Computed values

Task: estimate the HISS result for a silicon vacancy close to the interface between a SiO2 overlayer and 4H-SiC(1-100) (1.0 Å into the 4H-SiC from interface 1, at a site bonded to 3 C + 1 O) (remark: one site in one model; the defect moves or rebonds away from this site; includes a wider rearrangement of the stack; the same calculation in HSE06 missed its lab check).
Answer: position of the +2/+1 charge transition level relative to the valence-band maximum of 4H-SiC 1.06 eV, position of the +1/0 charge transition level relative to the valence-band maximum of 4H-SiC 2.03 eV and position of the 0/-1 charge transition level relative to the valence-band maximum of 4H-SiC 2.53 eV